Simulation summary

the reaction Cu(hfac)(vtms)* → Cu(hfac)* + vtms* on Al-terminated θ-CuAl2(001) precovered with 13.7 H per nm², 1.83 nm² cell, hfac: hexafluoroacetylacetonate, vtms: vinyltrimethylsilane, SiC5H12; rev-vdW-DF2 (remark: the barrier may be far too high, as the path may not begin at the reactant's lowest pose; the saddle has no imaginary mode on a rigid slab; the surface itself rearranges; the layer rearranges into a higher form than its reference, and a lower one may exist; may include a further rebuilding of the surface; further bonds break past the saddle); copper-carbon distance in the activated complex (bond being broken): 2.25 Å; net atomic Bader charges summed over the adsorbate in the transition state: -3.28 e; zero-point energy correction to the forward activation energy: -0.07 eV